Computed values

protonolysis intermediate (PtF6 + CH3OH → Pt(CH3O)F5 + HF, gas phase), triplet, whose only reacting bonds are the old Pt-F and the new H-F by ωB97X-D3(BJ) => Pt–F distance (bond broken in the reaction) 2.14 angstrom, Pt-F MBO (bond broken on reaction) 0.30, H–O distance (bond broken in the reaction) 6.44 angstrom, H-O MBO (bond broken on reaction) 0.00, distance between the Pt and O atoms that become bonded in the reaction 5.31 angstrom, Pt-O MBO (bond formed on reaction) 0.00
ligand redistribution PtHF5(g) + BH3(g) → PtH2F4(g) + BH2F(g) by ωB97X-D3(BJ) (remark: a species has a lower, rearranged form) => first reactant's reacting Pt–F bond length 1.86 angstrom, Mayer bond order (MBO) of the reactive Pt–F bond in the first reactant 0.86, Hirshfeld charge q_Pt in reactant 1 0.90 e